Task: estimate the LDA result for ordered Ga0.375Al0.625As in No. 156 ((11-20) in-plane biaxial strain of -1.2%).
Answer: hole mass (harmonic mean over directions) 0.210 m_e, energy relative to the unstrained cell 3.131 meV/atom and mean in-plane stress, positive in tension -1.893 GPa

Task: estimate the PBEsol result for Ge5C3 in No. 8 ((001) in-plane biaxial strain of -1.5%).
Answer: volume 14.2 Å³ per atom

Q: What does PBE give for Hg2PbP2 in No. 115 (external pressure of 6 GPa)?
A: The change in volume is -8.361 %.

Q: What does PBE give for HfMoN2 in No. 187 (+1.6% (10-10) biaxial strain, out-of-plane dimension fixed)?
A: The density of states within about 0.2 eV of the Fermi level is 0.275 states/eV per atom and the mean Fermi velocity is 2.279 10⁵ m/s.